DFT results

formula; space group; system; theory; remark; result
ZnCuSrGe2; I-4m2; -; HSE06 hybrid DFT; -; formation energy -0.41 eV/atom
chalcopyrite CuAlSe2; I-42d; -1.5% biaxial strain in the (100) plane; r2SCAN meta-GGA; -; mean electron effective mass 0.15 m_e
Ba2SrTe3; P-3m1; -; HSE06 hybrid DFT; -; "calculated smallest direct gap 2.868 eV; hole mass (harmonic mean over directions) 0.384 m_e"
PuRu2Si2; Fmmm; +1.2% biaxial strain in the (001) plane; optB86b-vdW; not the ground state; net magnetic moment 0.00 μB/atom